pristine β-Ga₂O₃(010), surface Ga atom (bonded to 3 O, and to O of the adsorbate; 0.1 Å below the adsorbate-free surface's top heavy atom; Ga-O 1.81 to 1.87 Å, Ga-adsorbate O 1.89 Å) beside reacted HCOOH (split into CHO2 (on Ga) and H (on O)), coverage 0.73 per nm²; HSE06 ΔSCF on r2SCAN+rVV10 geometries (remark: its lab check passed, but had no case like this; the surface is metastable, as it has a lower form; its calibration, in a metal, may not carry over; other products may be lower); Ga 2p3/2 core-level binding energy (CLBE, from the surface's pre-adsorption vacuum level, aligned to one measured peak) 1124.05 eV